DFT results

Task: estimate the r²SCAN+rVV10 result for a surface Cu atom (bonded to O, and to O of the adsorbate; 0.5 Å below the adsorbate-free surface's top heavy atom; one of 2 alike) beside reacted 2,2,6,6-tetramethyl-3,5-heptanedione (enol) (split into C11H19O2 (on Cu) and H (on O)) on clean (111)-oriented Cu2O surface (coverage 0.81 × 10¹⁴ cm⁻²) (remark: another termination may be more stable; the surface is metastable, as it has a lower form; includes a rearrangement of the slab; other products may be lower).
Answer: bond length d(Cu-O) 1.86 Å and substrate–adsorbate bond distance d(Cu–O) 1.88 Å

Q: What does r²SCAN+rVV10 give for a lone Sn adatom on pristine Si(100) (asymmetric dimers, p(2×2) periodicity) (remark: this method missed its lab check on barriers; the search for paths was incomplete; assumes that the spin changes freely along the path)?
A: The minimum activation energy for surface diffusion by hopping is 0.445 eV.

Q: What does HSE06 ΔSCF on r²SCAN+rVV10 geometries give for a surface Zn atom (bonded to 3 O, and to Cl of the adsorbate; 1.4 Å below the adsorbate-free surface's top heavy atom; Zn-O 1.92 to 1.96 Å, Zn-adsorbate Cl 2.41 Å) beside intact adsorbed HfCl4 on hydroxylated w-ZnO(0001) with a bridging OH coverage of 5.6 nm⁻² (coverage 0.92 × 10¹⁴ cm⁻²) (remark: its lab check passed, but had no case like this; the slab has an unscreened polarization field; the slab's own field lowers the top's lines by roughly 0.2 eV against the substrate's; a bond of the surface opens)?
A: The Zn 2p3/2 binding energy shift relative to the substrate peak is 0.48 eV.

Q: What does r²SCAN+rVV10 give for the TiN/o-HfO2/TiN stack in short circuit ((001)-oriented Pca2_1 film, Ti-terminated (111) electrodes) (8 cation planes thick, rock-salt TiN strained to fit the film, abrupt single-domain model, polarization counted from cubic fluorite, with 1/2 O added for each outermost cation at its top interface) (remark: not checked against measurements; such voltages were far off in lab checks, mostly with the wrong sign)?
A: The (φ_n^top − φ_n^bottom)/e at zero displacement field is -0.28 V.

Task: estimate the r²SCAN result for a Zn atom (bonded to 4 O; 4.00 Å from the defect) at an O vacancy (charge +2; the missing O was bonded to 2 In and 1 Zn; nearest metals In at 2.4 Å, In at 2.4 Å, Zn at 2.7 Å, Zn at 3.0 Å and Zn at 3.4 Å) in a-In-Zn-O (cation ratio In:Zn = 1:3) (remark: such values missed their lab check; a learned potential made the glass).
Answer: QCC C_Q for Zn-67 22.0 MHz and quadrupole asymmetry parameter η 0.12

Q: What does r²SCAN on HSE06 geometries give for a Zr–Ti defect pair (ZrAl–TiAl) in wurtzite aluminum nitride (q = +1, S = 1/2, approximate Cs symmetry)?
A: The combined contribution of all aluminum atoms to the net spin magnetisation is 0.06 electrons, the combined contribution of all nitrogen atoms to the net spin magnetisation is 0.12 electrons, the combined contribution of all titanium atoms to the net spin magnetisation is 0.75 electrons and the combined contribution of all zirconium atoms to the net spin magnetisation is 0.07 electrons.

Task: estimate the PBEsol on HSE06 geometries result for a Ta-on-Ga substitution (TaGa) in ZB gallium(III) arsenide (charge 0, spin 1, about Td symmetry, nucleus: As with 3 Ga at 2.46 Å and 1 Ta at 2.52 Å, 2.52 Å from the atom with the most spin, mean of 4 alike) (remark: the isotropic part lacks core polarization; in a test radical the isotropic part was over 25% off the all-electron value).
Answer: A_iso(⁷⁵As) -35.1 MHz and b(⁷⁵As) (anisotropic hf term, A∥ = a + 2b) -2.31 MHz

Task: estimate the PBE0-D3(BJ)//ωB97X-D3(BJ) result for a gas-phase ligand-exchange intermediate (reactants InH(CH3)2 + BH3, products InH2(CH3) + BH2CH3) (spin multiplicity 1, containing both the breaking and the forming bonds) (remark: not checked against measurements).
Answer: enthalpy at 298 K with respect to the infinitely separated reactants -128.2 kJ/mol